* tungsten(IV) telluride (WTe2), two-dimensional (2D) nanosheet: HSEsol VBM depth below vacuum 5.08 eV
* cadmium(II) telluride (CdTe), (110) surface slab, ~12 Å thick: HSE06@PBE VBM depth below vacuum 5.70 eV
* WMoSe4 (space group C2/m), sheet, 1 layer: vdW-DF-C09 VBM depth below vacuum 5.58 eV
* rhombohedral Ga3Al2PAs4 (space group R3m), (11-20) facet, thickness t = 6.0 Å: PBE+D3(BJ) VBM depth below vacuum 5.17 eV
* hexagonal lanthanum trichloride (space group P6_3/m), (0001) facet, thickness t = 10.8 Å: PBE VBM depth below vacuum 6.88 eV
* rhombohedral indium(II) selenide (InSe) (space group R3m), two-dimensional (2D) nanosheet, 1L: r2SCAN+rVV10 VBM depth below vacuum 6.32 eV
* monoclinic MgCd2HgSe4 (space group Cm), (010) facet, thickness t = 8.6 Å: AM05 VBM depth below vacuum 5.85 eV
* WPBr, sheet: HSE06 (remark: doubtful) VBM depth below vacuum 3.50 eV
* yttrium monoaluminate (YAlO3), (11-20) surface slab, ~8 Å thick, indexed on the ordered crystal's axes, outermost O replaced by S: PBEsol VBM depth below vacuum 7.40 eV
* tetragonal bismuth(III) oxybromide, two-dimensional (2D) nanosheet, 1L: r2SCAN+D3(BJ) VBM depth below vacuum 7.56 eV; vs experimental value: BiOBr (P4/nmm): ionisation energy = 5.94 eV (as-prepared powder, UPS)
* rhombohedral MgZnO2 (space group R3m), (11-20) facet, thickness t = 8.1 Å: PBE0@PBE VBM depth below vacuum 7.40 eV
* Ba2LaNbO6 (space group C2/m), (010) surface, 12.3 Å film: PBEsol VBM depth below vacuum 4.71 eV
* orthorhombic PbSnS2 (space group Amm2), (010) facet, thickness t = 8.2 Å: PBEsol VBM depth below vacuum 5.21 eV
* rhombohedral GST-124 (GeSb2Te4) (space group R3m), two-dimensional (2D) nanosheet, 1L: rev-vdW-DF2 (remark: doubtful) VBM depth below vacuum 4.78 eV
* Si5C2Ge3 (space group I-4m2), (100) surface, 3.6 Å film: r²SCAN VBM depth below vacuum 4.53 eV
* Al3P2As (space group Imm2), (010) surface, 5.9 Å film: r²SCAN VBM depth below vacuum 5.53 eV